Calculated properties

At the DFT-PBEsol level, the (100) surface of In4GaP5 (I-4m2) (4.1 Å film) shows an ionization potential of 5.36 eV. At the rSCAN level, a (0 1 0) slab of HgMgS2 (Pmc2_1, no. 26) (film thickness 21.0 Å) shows an ionization potential of 6.52 eV. At the r2SCAN+D4 level, a (11-20) slab of trigonal H6K2Si (film thickness 7.9 Å) shows an ionization potential of 3.99 eV. According to HISS, a (0 1 0) slab of GaO (Immm, no. 71) (film thickness 9.9 Å) has an ionization potential of 6.16 eV. According to r2SCAN+rVV10, the (001) surface of ZnSiO3 (Pnma) (9.6 Å film) has an ionization potential of 7.12 eV. At the DFT-r2SCAN level, the (001) surface of NiTa2O6 (P42/mnm) (4.5 Å film) shows an ionization potential of 7.99 eV. According to r2SCAN+rVV10, a two-dimensional crystal of GeI2La2 (P-3m1, no. 164) (N = 3 layers) has an ionization potential of 5.07 eV. At the DFT-r2SCAN level, the (11-20) surface of YScCTe (P63mc) (9.2 Å film) shows an ionization potential of 4.49 eV. At the HLE16 level, a (0 1 0) slab of Cd3S3SeZn (Cm, no. 8) (film thickness 4.1 Å) shows an ionization potential of 7.60 eV. According to DFT-PBEsol, a (0 1 0) slab of BeCs2O2 (C2/m, no. 12) (film thickness 11.7 Å) has an ionization potential of 3.13 eV. At the HSE12s level, a two-dimensional crystal of SbSiTe3 (R-3, no. 148) (thickness 1 layer) shows an ionization potential of 5.34 eV. At the DFT (LDA) level, a (1 1 0) slab of chalcopyrite BeGeN2 (film thickness 4.4 Å) shows an ionization potential of 5.74 eV. According to DFT-r2SCAN, a slab model of the (110) surface of BiTe4Tl5 (thickness ≈ 9 Å, indices referred to the ordered cell) has an ionization potential of 4.60 eV. At the rVV10 level, a two-dimensional crystal of Br4MgPb (P2/m, no. 10) (thickness 1 layer) shows an ionization potential of 6.77 eV. At the TASK level, a (0 0 1) slab of MgS (P4_2/mnm, no. 136) (film thickness 10.2 Å) shows an ionization potential of 6.40 eV. According to BEEF-vdW, a (1 1 0) slab of Ca2Ni3O8 (C2/m, no. 12) (film thickness 10.0 Å) has an ionization potential of 5.44 eV. At the HSE12s level, a (1 0 0) slab of FrNa2P (Pmmn, no. 59) (film thickness 9.9 Å) shows an ionization potential of 2.87 eV. According to DFT-HSE06, a slab model of the (110) surface of GaN (approximately 8 Å thick, with Sc on the outermost Ga sites) has an ionization potential of 3.45 eV. According to DFT-HSE06, the (100) surface of Pb3SnSe4 (I4/mmm) (9.1 Å film) has an ionization potential of 4.39 eV. According to DFT-PBEsol, a (1 0 0) slab of Ba2BiCa2SSb (I4mm, no. 107) (film thickness 10.4 Å) has an ionization potential of 2.91 eV. At the DFT-HSE06 level, the (100) surface of In2Ga3P5 (I-4m2) (4.0 Å film) shows an ionization potential of 5.75 eV. At the rVV10 level, a sheet of PoHgSe2 (C2/m) (1 layer) shows an ionization potential of 5.58 eV. According to TM, a two-dimensional crystal of Hf3S2SeTe3 (P31m, no. 157) (thickness 1 layer) has an ionization potential of 4.71 eV. According to DFT (LDA), a (1 0 0) slab of CdO3Sn (Pnma, no. 62) (film thickness 8.4 Å) has an ionization potential of 6.67 eV.